Computed values

cubic NiAl intermetallic in Pm-3m, cubic, vacancy-mediated migration of Li, substitutional on the Al site, paired with an Al vacancy, chemical potentials limited by the elemental phases or spontaneous vacancy formation, competing compounds neglected by r²SCAN (remark: this method missed its lab check; an upper bound; diffusion in real samples may be far faster) -> activation energy of diffusion with equilibrium vacancies, Ni-rich 3.12 eV, activation energy of diffusion with equilibrium vacancies, Al-rich 4.17 eV
tetragonal MoSi₂ (molybdenum silicide) in I4/mmm, tetragonal, vacancy-mediated migration of Na, substitutional on the Si site, paired with a Si vacancy, chemical potentials limited by the elemental phases or spontaneous vacancy formation, competing compounds neglected by optB86b-vdW on r2SCAN geometries (remark: the same calculation in r2SCAN missed its lab check; may not be converged with the cell's size; diffusion in real samples may be far faster) -> activation energy of diffusion with equilibrium vacancies, Mo-rich 2.56 eV, activation energy of diffusion with equilibrium vacancies, Si-rich 3.25 eV